Simulation summary

amorphous SiO2 surface at a coverage of 4.1 OH per nm², S atom (in a molecule with no bond to the surface; bonded to H and C; accepting an H bond from O) of intact adsorbed EtSH, coverage 0.69 per nm²
functional: r²SCAN ΔSCF on r²SCAN+rVV10 geometries
remark: not checked against measurements; one small patch, and a learned potential made the glass; the surface is metastable, as it has a lower form
S 2p3/2 core-level shift relative to S bonded to H and C in gas-phase ethanethiol: -0.08 eV
initial-state part of the S 2p3/2 shift (relative to S bonded to H and C in gaseous EtSH): 0.82 eV
final-state (screening) part of the S 2p3/2 shift (relative to S bonded to H and C in gaseous EtSH): -0.90 eV

(2×2)-O_hcp/Ru(0001) at θ_O = 0.25, S atom (bonded to 3 O and C) of intact adsorbed MeSO3H, coverage 0.99 per nm²
functional: PBEsol ΔSCF on r²SCAN+rVV10 geometries
remark: not checked against measurements; at best metastable, as a reacted form is lower
core-level S 2p3/2 binding-energy shift (relative to S bonded to 3 O and C in gaseous MeSO3H, after adding the adsorbate-free surface's work function): -1.27 eV

Mo(110), with half a layer of O in threefold hollows (2×1), S atom (bonded to H and C, and to Mo of the surface; donating an H bond to O) of intact adsorbed MeSH, coverage 0.89 per nm²
functional: r²SCAN ΔSCF on r²SCAN+rVV10 geometries
remark: not checked against measurements; at best metastable, as a reacted form is lower
core-level S 2p3/2 binding-energy shift (relative to S bonded to H and C in gaseous MeSH, after adding the adsorbate-free surface's work function): -0.57 eV
initial-state part of the S 2p3/2 shift (relative to S bonded to H and C in gaseous MeSH, after adding the adsorbate-free surface's work function): 2.50 eV
final-state (screening) part of the S 2p3/2 shift (relative to S bonded to H and C in gaseous MeSH, after adding the adsorbate-free surface's work function): -3.07 eV

0.25 ML O(fcc)/Ir(111)-(2×2), S atom (bonded to C, and to Ir of the surface) of intact adsorbed COS, coverage 0.98 per nm²
functional: PBEsol ΔSCF on r²SCAN+rVV10 geometries
remark: not checked against measurements; at best metastable, as a reacted form is lower
S 2p3/2 core-level shift (CLS) from S bound to C in gas-phase COS after conversion to the vacuum scale by adding the adsorbate-free surface's work function: -3.59 eV

pristine monoclinic HfO2(001), S atom (in SH; bonded to H, and to Hf of the surface; accepting an H bond from O) of reacted H2S (split into SH (on Hf) and H (on O)), coverage 0.95 per nm²
functional: r²SCAN ΔSCF on r²SCAN+rVV10 geometries
remark: not checked against measurements; the surface is metastable, as it has a lower form; other products may be lower
shift in S 2p3/2 core ionisation energy relative to sulfur attached to 2 H in H2S gas: -2.49 eV
initial-state contribution to the sulfur 2p3/2 chemical shift from sulfur with 2 bonded hydrogen neighbours in H2S vapour: -0.19 eV
S 2p3/2 BE shift due to final-state effects, referenced to S with 2 bonded H neighbors in H2S vapor: -2.30 eV

bare RuAl(110), S atom (in C4H9S; bonded to C, and to 2 Ru of the surface) of reacted BuSH (split into C4H9S (on Ru) and H (on Ru)), coverage 1.00 per nm²
functional: RPBE ΔSCF on r²SCAN+rVV10 geometries
remark: not checked against measurements; other products may be lower
core-level S 2p3/2 binding-energy shift (relative to S bonded to H and C in gaseous BuSH, after adding the adsorbate-free surface's work function): -2.11 eV

pristine p(2×2)-reconstructed Si(100) with buckled dimers, S atom (bonded to 2 Si of the surface) of adsorbed atomic S, coverage 0.85 per nm²
functional: HSE06 ΔSCF on r²SCAN+rVV10 geometries
remark: not checked against measurements
shift in S 2p3/2 core ionisation energy relative to sulfur attached to 2 H in H2S gas: -3.65 eV